[PBEsol] Fe₅ZnO₈ (iron zinc oxide) in F-43m, #216: a = 8.334 Å
[PET-MAD-S 1.6+D3(BJ) (machine-learned potential)] CdZnSiS₄ in Imma, #74: incompressibility = 86 GPa
[BLYP] rock-salt HfN (001) surface, 9.0 Å thick film: near-Fermi-level density of states (DOS, window half-width ≈ 0.2 eV) = 0.425 states/eV per atom
[PBEsol] CsCl-type GdCd (110) surface, 21.0 Å thick film (remark: doubtful): near-Fermi-level density of states (DOS, window half-width ≈ 0.2 eV) = 1.309 states/eV per atom, spin polarization P close to the Fermi level = -3.74 %